| formula | symmetry | system | method | remark | result |
|---|---|---|---|---|---|
| InGaZnO₄ (indium gallium zinc oxide) | P2/m, No. 10 | Zn(Ga)-N(O), with an ordered cation distribution, O site with local environment 2 Ga + 2 Zn, mean neighbour distance 1.99 Å, net spin moment 2 μB when the charge is +2 and 1 μB when it is +1, in a metastable geometry when it is +1 | DD-r2SCAN | one charge is never the lowest (negative U); such values missed their lab check | Franck–Condon relaxation energy in charge state +2 after a vertical transition from charge state +1 1.42 eV; S (q = +2, from the q = +1 geometry) 41; effective phonon energy ħΩ in charge state +2, along the +2/+1 configuration coordinate 31 meV; Franck–Condon relaxation energy in charge state +1 after a vertical transition from charge state +2 1.55 eV; S (q = +1, from the q = +2 geometry) 44; effective phonon energy ħΩ in charge state +1, along the +2/+1 configuration coordinate 32 meV |
| m-ZrO₂ | - | point defect Au(Zr), total magnetization (μB): 1 for q = +2, 0 for q = +1, metastable minimum for q = +1 | DFT (r2SCAN) | one charge would lose its carrier to a band; from an extrapolated curve; such values missed their lab check | Franck–Condon relaxation energy in charge state +2 after a vertical transition from charge state +1 0.73 eV; S (q = +2, from the q = +1 geometry) 19 |
| diamond-cubic Ge | - | Oᵢ-V(Ge), total magnetic moment 0 μB for q = 0 and 1 μB for q = -1 | DD-r2SCAN | such values missed their lab check | Franck–Condon relaxation energy in charge state 0 after a vertical transition from charge state -1 0.08 eV; S (q = 0, from the q = -1 geometry) 7.3; effective phonon energy ħΩ in charge state 0, along the 0/-1 configuration coordinate 11 meV; Franck–Condon relaxation energy in charge state -1 after a vertical transition from charge state 0 0.09 eV; S (q = -1, from the q = 0 geometry) 7.9; effective phonon energy ħΩ in charge state -1, along the 0/-1 configuration coordinate 12 meV |
| alpha-Al2O3 | R-3c | C on O's site, net spin 2 μB at charge 0 and 1 μB at charge -1 | DD-r2SCAN | such values missed their lab check | Franck–Condon relaxation energy in charge state 0 after a vertical transition from charge state -1 1.51 eV; S (q = 0, from the q = -1 geometry) 21; effective phonon energy ħΩ in charge state 0, along the 0/-1 configuration coordinate 63 meV; Franck–Condon relaxation energy in charge state -1 after a vertical transition from charge state 0 1.54 eV; S (q = -1, from the q = 0 geometry) 21; effective phonon energy ħΩ in charge state -1, along the 0/-1 configuration coordinate 65 meV |
| α-quartz SiO₂ | - | V(O)-C(Si), total magnetization (μB): 1 for q = +1, 0 for q = 0, metastable minimum for q = 0 | DFT (r2SCAN) | one charge is never the lowest (negative U); from an extrapolated curve; such values missed their lab check | Franck–Condon relaxation energy in charge state +1 after a vertical transition from charge state 0 3.09 eV |
| ordered Hf₀.₅Zr₀.₅O₂ | Pc, No. 7 | Hᵢ-V(O), at an O site coordinated by 1 Hf and 2 Zr (mean distance 2.11 Å), magnetic moment 0 μB in charge state +1 and 1 μB in charge state 0 | DFT (r2SCAN) | one charge is never the lowest (negative U); such values missed their lab check | Franck–Condon relaxation energy in charge state +1 after a vertical transition from charge state 0 0.89 eV; S (q = +1, from the q = 0 geometry) 21; effective phonon energy ħΩ in charge state +1, along the +1/0 configuration coordinate 34 meV; effective phonon energy ħΩ in charge state 0, along the +1/0 configuration coordinate 27 meV |
| monoclinic Ga₂O₃ | - | V(O)-Hf(Ga), 6 O around the Ga site (mean 2.00 Å) and 3 Ga around the O site (mean 1.87 Å), M = 1 μ_B for charge +2, 0 μ_B for charge +1, charge +2 in its metastable form | DD-r2SCAN | one charge is never the lowest (negative U); the pair isn't bound at some charges; such values missed their lab check | Franck–Condon relaxation energy in charge state +2 after a vertical transition from charge state +1 1.41 eV; S (q = +2, from the q = +1 geometry) 52; effective phonon energy ħΩ in charge state +2, along the +2/+1 configuration coordinate 23 meV; Franck–Condon relaxation energy in charge state +1 after a vertical transition from charge state +2 1.56 eV; S (q = +1, from the q = +2 geometry) 48; effective phonon energy ħΩ in charge state +1, along the +2/+1 configuration coordinate 29 meV |
| α-quartz GeO₂ | P3₁21, No. 152 | point defect V(Ge), total magnetization (μB): 0 for q = -2, 1 for q = -3, metastable minimum for q = -2 | hybrid DFT (HSE06) | a lower electronic state was found; one charge is never the lowest (negative U); an unsure charge correction; from an extrapolated curve; such values missed their lab check | Franck–Condon relaxation energy in charge state -3 after a vertical transition from charge state -2 3.57 eV |
| 2H-AlN | - | point defect Al(N), total magnetic moment 2 μB for q = 0 and 1 μB for q = -1 | HISS | such values missed their lab check | Franck–Condon relaxation energy in charge state 0 after a vertical transition from charge state -1 0.72 eV; S (q = 0, from the q = -1 geometry) 13; effective phonon energy ħΩ in charge state 0, along the 0/-1 configuration coordinate 46 meV; Franck–Condon relaxation energy in charge state -1 after a vertical transition from charge state 0 0.72 eV; S (q = -1, from the q = 0 geometry) 13; effective phonon energy ħΩ in charge state -1, along the 0/-1 configuration coordinate 46 meV |
| diamond cubic Si | - | Fᵢ-Sb(Si), total magnetic moment 0 μB for q = +2 and 1 μB for q = +1 | DFT (r2SCAN) | one charge is never the lowest (negative U); the pair isn't bound at some charges; from an extrapolated curve; such values missed their lab check | Franck–Condon relaxation energy in charge state +1 after a vertical transition from charge state +2 0.04 eV; S (q = +1, from the q = +2 geometry) 3.0 |
| ceria (CeO₂) | - | point defect Sc(Ce), total magnetic moment 3 μB for q = +2 and 2 μB for q = +1 | DFT (r2SCAN) | the same atoms are lower as another defect; from an extrapolated curve; such values missed their lab check | Franck–Condon relaxation energy in charge state +2 after a vertical transition from charge state +1 0.73 eV; S (q = +2, from the q = +1 geometry) 23 |
| sinoite (Si₂N₂O) | - | point defect Ti(Si), total magnetic moment 0 μB for q = 0 and 1 μB for q = -1 | DFT (r2SCAN) | such values missed their lab check | Franck–Condon relaxation energy in charge state 0 after a vertical transition from charge state -1 0.91 eV; S (q = 0, from the q = -1 geometry) 17; effective phonon energy ħΩ in charge state 0, along the 0/-1 configuration coordinate 46 meV; Franck–Condon relaxation energy in charge state -1 after a vertical transition from charge state 0 0.89 eV; S (q = -1, from the q = 0 geometry) 17; effective phonon energy ħΩ in charge state -1, along the 0/-1 configuration coordinate 44 meV |
| 4H-SiC | - | Mg(Si)-B(C), C_h plus Si_h, net spin 0 μB at charge +3, 1 μB at charge +2, metastable at charge +2 | DD-r2SCAN | it has rearranged away from the named sites; the same atoms are lower as another defect; one charge is never the lowest (negative U); such values missed their lab check | Franck–Condon relaxation energy in charge state +2 after a vertical transition from charge state +3 1.71 eV |
| bixbyite In2O3 | Ia-3 | Ga on In's site next to a vacancy of In, on the In site with 6 O neighbours at a mean 2.19 Å and the In site with 6 O neighbours at a mean 2.19 Å, net spin 0 μB at charge -1 and 1 μB at charge -2, in a metastable form at charge -1 | DD-r2SCAN | a lower electronic state was found; one charge is never the lowest (negative U); such values missed their lab check | Franck–Condon relaxation energy in charge state -1 after a vertical transition from charge state -2 2.91 eV |
| C | Fd3̄m, No. 227 | point defect Co(C), total magnetic moment 1 μB for q = 0 and 2 μB for q = -1 | DFT (r2SCAN) | such values missed their lab check | Franck–Condon relaxation energy in charge state 0 after a vertical transition from charge state -1 0.21 eV; S (q = 0, from the q = -1 geometry) 4.0; effective phonon energy ħΩ in charge state 0, along the 0/-1 configuration coordinate 51 meV; Franck–Condon relaxation energy in charge state -1 after a vertical transition from charge state 0 0.20 eV; S (q = -1, from the q = 0 geometry) 3.9; effective phonon energy ħΩ in charge state -1, along the 0/-1 configuration coordinate 51 meV |
| wurtzite GaN | P63mc | Ca on Ga's site next to P on N's site, net spin 0 μB at charge +3 and 1 μB at charge +2, in a metastable form at charge +3 | hybrid DFT (HSE06) | it has rearranged away from the named sites; one charge is never the lowest (negative U); the same atoms are lower as another defect; such values missed their lab check | Franck–Condon relaxation energy in charge state +3 after a vertical transition from charge state +2 0.53 eV; S (q = +3, from the q = +2 geometry) 15; effective phonon energy ħΩ in charge state +3, along the +3/+2 configuration coordinate 28 meV; Franck–Condon relaxation energy in charge state +2 after a vertical transition from charge state +3 0.59 eV; S (q = +2, from the q = +3 geometry) 17; effective phonon energy ħΩ in charge state +2, along the +3/+2 configuration coordinate 28 meV |